{"formula": "BaPd2Ge", "sg": "R-3m", "xc": "r²SCAN", "formation energy from the elements [eV/atom]": -0.68}
{"formula": "Rh₂FeGe", "sg": "I4/mmm, tetragonal", "xc": "r²SCAN", "formation energy from the elements [eV/atom]": -0.40}
{"formula": "C₁₃H₁₅N₃O₂S", "sg": "P1̄, triclinic", "xc": "r2SCAN+rVV10", "formation energy from the elements [eV/atom]": -0.16}
{"formula": "PbYCuS₃", "sg": "Pnma, orthorhombic", "xc": "r²SCAN", "formation energy from the elements [eV/atom]": -1.31}
{"formula": "LaMgAg₄Al₂", "sg": "R3̄m, rhombohedral", "xc": "r²SCAN", "formation energy from the elements [eV/atom]": -0.22}
{"formula": "Ca₄Pd₂Ag₃", "sg": "P3̄m1, trigonal", "xc": "r²SCAN", "formation energy from the elements [eV/atom]": -0.42}
{"formula": "PuCl₅F", "sg": "Imm2, orthorhombic", "xc": "r2SCAN+rVV10", "formation energy from the elements [eV/atom]": -1.73}
{"formula": "VFe₂Zn", "sg": "P4/mmm, tetragonal", "xc": "r²SCAN", "formation energy from the elements [eV/atom]": 0.01}